compound; system; theory; remark; result
P substituting for Ta in amorphous Ru₅₀Ta₅₀; averaged over sites; r2SCAN; "not checked against measurements; a learned potential made the glass; only 2 sites gave a value; sites were chosen for an easy hop of the host's atom"; barrier to hop into a neighbouring Ta vacancy 0.43 eV
pristine Ag(111); ordered monolayer of the sulfonic acid C12H26O3S (R-SO3H → RSO3* + ½ H2, R = dodecyl), areal density 3.97 nm⁻², 2-molecule supercell; BEEF-vdW on rev-vdW-DF2 geometries; "this kind of calculation missed its lab check; such changes were mostly too negative"; change in work function on coating -0.79 eV